compound; symmetry; method; resistivity times mean free path along worst axis [×10⁻¹⁶ Ω m²]
Zr2CuAs4; P-4m2, no. 115; r2SCAN; 112